DFT results

## GaN(0001), with OH on three in four of the top Ga atoms and H2O on the rest, after adsorbing 3.8 HCl per nm², 1.05 nm² cell
r2SCAN+rVV10 results
remark: a rebuilt layer, which a real surface needn't reach; from a provisional projection; the polar slab has an unscreened field; the starting surface has a lower form
mean ICOHP per H–N bond, added H with 1 N neighbours: -9.50 eV
ICOBI_avg (H–N) for added H with 1 H–N bonds: 0.83

## AlN(10-10), with one NH2 on each top Al and one H on each top N, after adsorbing 1.1 HCl per nm², surface area of 0.93 nm² per cell
r2SCAN+rVV10 results
remark: from a provisional projection
mean ICOHP per H–N bond, added H with 1 N neighbours: -8.73 eV
ICOBI_avg (H–N) for added H with 1 H–N bonds: 0.78

## a rearranged form of amorphous Si3N4 with NH2 and NH, after adsorbing 6.9 HCl per nm², 1.16 nm² cell
r2SCAN+rVV10 results
remark: a rebuilt layer, which a real surface needn't reach; from a provisional projection; one patch of a glass that a learned potential made
mean ICOHP per H–N bond, added H with 1 N neighbours: -8.42 eV
ICOBI_avg (H–N) for added H with 1 H–N bonds: 0.79

## initially unpassivated TiN(100) with hydrogen adsorbed to an areal density of 8.4 atoms/nm², surface area of 0.71 nm² per cell
r2SCAN+rVV10 results
remark: a rebuilt layer, which a real surface needn't reach; from a provisional projection
mean ICOHP per H–N bond, added H with 1 N neighbours: -8.83 eV
ICOBI_avg (H–N) for added H with 1 H–N bonds: 0.83

## HfO2 (001) facet (monoclinic, aminated, bridging NH2 density 3.8 nm⁻², bridging OH density 3.8 nm⁻²) after an areal HCl uptake of 5.7 nm⁻², surface area of 1.05 nm² per cell
r2SCAN+rVV10 results
remark: a rebuilt layer, which a real surface needn't reach; from a provisional projection; the starting surface has a lower form
mean ICOHP per H–N bond, added H with 1 N neighbours: -8.65 eV
ICOBI_avg (H–N) for added H with 1 H–N bonds: 0.81